Simulation summary

Hg₃Zn₃Se₅Te (P3m1, No. 156), neutral vacancy on the Hg sublattice (next to 1 Se and 3 Te), 36-atom cell, from the pure elements; PBEsol; defect formation energy: 0.31 eV
Al₄BAs₅ (R3m, No. 160), neutral vacancy on the Al sublattice (site 3 of 4), 40-atom cell, from the pure elements; MACE-MPA-0+D3(BJ) (machine-learned potential); defect formation energy: 3.36 eV